rev-vdW-DF2 gives oxygen adatom on the (100) surface of iridium a Bader net charge Q$_{ads}$ of -0.73 e, a work function shift on adsorption at 1 adsorbate per 1.19 nm² of 0.07 eV and a harmonic ν$_{max}$ of the adsorbate of 526 cm^-1.

r²SCAN gives a-Ga-Zn-O (Ga:Zn = 1:5) containing an O_i defect (charge -2, as an oxide ion, with O bonded to Zn at 2.00 Å, Zn at 2.06 Å, Zn at 2.17 Å, Zn at 2.27 Å, Zn at 2.44 Å) (remark: a learned potential made the glass) a highest defect-mode frequency in the harmonic, fixed-host approximation of 429 cm^-1 and a Bader charge on that O atom of -1.31 e.

r²SCAN ΔSCF on r²SCAN+rVV10 geometries gives a surface Hf atom (bonded to 6 O, and to Cl of the adsorbate; 1.1 Å below the adsorbate-free surface's top heavy atom) beside the adsorbed product of the step O-H* + O-HfCl3* → (O)2HfCl2* + HCl (earlier: HfCl4 binds at O-H and loses Cl as HCl) on hydroxylated monoclinic HfO2(001), with 7.6 bridging OH per nm² (coverage 0.95 per nm²) (remark: its lab check passed, but had no case like this; its calibration, in a metal, may not carry over; the product may have lower forms; less sure for a transition metal in a compound) a Hf 4f7/2 BE (vs. E$_{vac}$ of the adsorbate-free surface, one-point calibration to experiment) of 21.85 eV.

HSE06 predicts that carbon on the oxygen site with added hydrogen near the interface of a-Al$_{2}$O$_{3}$ on a-InGa$_{3}$Zn$_{2}$O$_{8}$ (1.8 angstroms inside the InGa$_{3}$Zn$_{2}$O$_{8}$ (amorphous) from interface 1) (remark: one site in one model; includes a wider rearrangement of the stack; an unsure charge correction; the passivant doesn't stay bonded at the defect; its depth differs with its charge; not checked against measurements) has a hydrogen binding energy (positive when bound, relative to the free atom) for a charge-conserving reaction at q = +4 of 1.61 eV.

RPBE//rev-vdW-DF2 gives the reaction Ta(NH2)I4* → TaI4* + NH2* on N-terminated ε-TaN(10-11) (remark: the barrier may be far too high, as the path may not begin at the reactant's lowest pose; only an estimate, as no saddle converged) a reaction barrier measured from the adsorbed reactant of 1.04 eV.

r²SCAN+rVV10 gives S/Ge(100), coverage 9.4 S nm⁻², adsorbed on the clean p(2×2) buckled-dimer reconstruction (in-plane supercell area: 1.28 nm2) (remark: a rebuilt layer, which a real surface needn't reach) a mean Bader charge before modification of surface Ge bonded to 1 S of the added atoms of -0.06 e, a Q$_{Bader}$ (mean, after modification) of surface Ge bonded to 1 added S of 0.33 e, an avg. Ge-Ge back bond length, surface before modification, intact bonds, surface Ge with 1 added S of 2.495 Å and an average backbond length to Ge after the modification for surface Ge bound to 1 of the added S (intact backbonds only) of 2.465 Å.

HSE06 gives a Pd$_{\mathrm{Al}}$ center in ScAl$_{7}$N$_{8}$ in #8 (ordered-alloy cell, site 2a, N coordination number 4, mean distance to these N atoms 1.91 Å, with elemental reference states as the atomic chemical potentials) (remark: a hybrid suits this metal reservoir poorly; not checked against measurements) a formation energy for E$_{F}$ in the middle of the band gap of 6.48 eV, a preferred defect charge q with the electron chemical potential at mid-gap of -1 e, a formation energy in the +2 charge state with the Fermi level at the valence band maximum of 5.14 eV, a formation energy in the +1 charge state with the Fermi level at the valence band maximum of 5.65 eV, a formation energy in the 0 charge state with the Fermi level at the valence band maximum of 7.00 eV and a formation energy in the -1 charge state with the Fermi level at the valence band maximum of 9.15 eV.

LAK on r²SCAN geometries predicts that an O atom (bonded to 2 Ga and 1 Zn; 3.24 Å from the defect) at an O vacancy with one H 3.5 Å away (charge -1; as H on metal; the missing O was bonded to 1 In and 2 Ga; the metals nearest to the vacant site are In at 1.5 Å, Ga at 1.7 Å, In at 2.6 Å, Ga at 2.9 Å and Ga at 3.2 Å) in amorphous multicomponent oxide with In, Ga and Zn cations in a mole ratio of 1:2:1 (remark: such values missed their lab check; a learned potential made the glass; metals trap two of the electrons, and in HSE06 such forms are almost never as stable as charge +1) has a ¹⁷O quadrupolar coupling constant C_Q of 3.63 MHz.

LAK ΔSCF on r²SCAN geometries gives an In atom (neighbours O at 2.06, 2.10, 2.15, 2.17 and 2.29 Å; nearest metal Ga at 2.96 Å; 3.76 Å from the defect) at an O vacancy (charge +2; the missing O was bonded to 3 Ga; nearest metals Ga at 2.0 Å, Ga at 2.2 Å, Ga at 2.3 Å, Ga at 3.2 Å and In at 3.5 Å) in amorphous ternary oxide containing indium and gallium in a mole ratio of 1 to 1 (remark: not checked against measurements; a learned potential made the glass; without the cell's charged background, about 0.2 eV higher per unit of positive charge) an In 3d chemical shift in binding energy, referenced to the average of all In sites in the defect-free film of 0.20 eV.

harmonic transition-state theory on r²SCAN+rVV10//rev-vdW-DF2 predicts that the CH$_{2}$N* → HCN* + H* step on the (001) face of Al/Cu-terminated η2-CuAl, indexed with b < c < a (remark: the same calculation in rev-vdW-DF2 missed its lab check on barriers) has a log10 k$_{fwd}$ (s⁻¹) at 200 °C of -0.4, a log10 k$_{fwd}$ (s⁻¹) at 300 °C of 2.0, a log10 k$_{fwd}$ (s⁻¹) at 400 °C of 3.6 and a log10 of the backward rate constant in site⁻¹ s⁻¹ at 300 °C and unit coverages of 7.0.

GGA-PBEsol gives Ta at the coincidence interface of Rh(111) with bcc Ta(110) (one impurity atom per 0.75 nm², near-coincidence match of 6:5 surface cells, in-plane rotation 19.5°, misfit accommodated by straining the tantalum -0.4% and -2.4%) (remark: not checked against measurements; an idealized interface, with no sites tried inside the Ta) a segregation energy at the most stable site, relative to a substitutional site in bulk Rh (negative = favorable segregation) of 0.02 eV.

binary-encounter-Bethe (BEB) theory on G0W0 levels//ωB97X-D3(BJ) gives gaseous GeHFCl2 (name: dichlorofluorogermane) (remark: not checked against measurements) a total electron impact ionisation cross-section at 15 eV of 0.894 Å², a total electron impact ionisation cross-section at 20 eV of 3.28 Å², a total electron impact ionisation cross-section at 30 eV of 6.83 Å², a total electron impact ionisation cross-section at 50 eV of 9.87 Å², a total electron impact ionisation cross-section at 70 eV of 10.6 Å² and a total electron impact ionisation cross-section at 100 eV of 10.4 Å².

RPBE//rev-vdW-DF2 gives the reaction Mo(PhEt)2* → Mo(PhEt)* + PhEt* on Mo(110) precovered with 1.1 PhEt per nm² (1.75 nm² cell, PhEt: ethylbenzene) (remark: the clean surface's value is doubtful; only an estimate, as no saddle converged) a TS energy shift, covered minus clean surface, gas-referenced of 0.81 eV.

r²SCAN molecular dynamics gives one impact of a neutral 25 eV Xe atom on Cl-passivated 2×1 Si(100) surface with each dimer atom capped by a single Cl (incidence normal to the surface, impact site 0.1 Å from the uppermost Si atom, passing 0.75 Å from Cl sitting 1.9 Å above the top and 0.10 Å from Si sitting at the top, target at 0 K, taken at the strongest force on the projectile) (remark: one trajectory, not a mean) a force on the bombarding species of 16.1 eV/Å, an internuclear distance between the projectile and the closest Cl atom of 2.14 Å, a projectile position along the inward surface normal, with the highest host atom as zero of -3.49 Å and a kinetic energy carried by the projectile of 14.40 eV.

r²SCAN+rVV10//rev-vdW-DF2 gives SiHCl$_{3}$ on PF$_{3}$-covered, Si-terminated NiSi$_{2}$(111) (PF$_{3}$ coverage 1.7 nm⁻²) (periodic surface cell of 1.15 square nanometres) (remark: the same calculation in rev-vdW-DF2 missed its lab check on clean surfaces) an adsorption energy ΔE$_{ads}$ (exothermic negative) of -0.43 eV and an E$_{ads}$ − E$_{ads}$(clean surface), positive if weaker of -0.02 eV.

binary-encounter-Bethe (BEB) theory on G0W0 levels//ωB97X-D3(BJ) predicts that gaseous SnHCl (name: chlorohydridotin) (remark: this method missed its lab check) has a maximum total electron-impact ionization cross section of 8.69 Å².